Simulation summary

Formula, Symmetry, measured, Theory, Result
SrPbTa2O7, C2, -, WC, harmonic mean of the directional hole effective masses 0.767 m0
chalcopyrite CuGaSe2, I-42d, band gap = 1.65 eV (chalcopyrite), HSE03, calculated widest gap in the density of states around EF 1.176 eV; calculated highest occupied to lowest unoccupied eigenvalue gap 1.176 eV